DFT results

Calculations on Mg$_{14}$FeSb (P$\bar{6}$m2) with r2SCAN yield a magnetic moment at the Fe site of 3.16 μB.
With r²SCAN+rVV10, we obtain for NaMgPuCl$_6$ (P$\bar{3}$1c) a magnetic moment at the Pu site of 4.71 μB.
Calculations on Cr$_4$InGaC$_2$ (P$\bar{6}$m2) with r2SCAN yield a magnetic moment at the In site of -0.08 μB and a magnetic moment at the Ga site of 0.10 μB.
With r2SCAN, we obtain for CuGa2GeO6 (P1) a magnetic moment at the Cu site of 0.69 μB.